compound & system & functional & Bader atomic charge q(Cu) in the electronic ground state [e] & net Bader charge of the core-ionized copper atom, core-hole charge included [e] \\
\hline
bare Cu(100) surface & surface Cu atom (bonded to 8 Cu, and to N of the adsorbate; 0.1 Å above the adsorbate-free surface's top heavy atom) beside intact adsorbed aniline, coverage 0.99 per nm² & r2SCAN on r2SCAN+rVV10 geometries & 0.12 & 0.60 \\